## a-Al2O3 between ruthenium (0001) contacts, Al atom (bonded to 4 O at 1.74 to 1.90 Å and 1 Ru at 3.08 Å; 2.4 Å into the amorphous Al2O3 from the electrode's outer plane) in a stack
PBEsol ΔSCF on r2SCAN geometries results
remark: atoms' shifts narrowly missed their lab check; one small model of the interface; the stack has a lower, rebuilt form; the oxide's binding energies are probably too high
E_B(Al 2p) relative to E_F, calibrated to one measured peak: 74.05 eV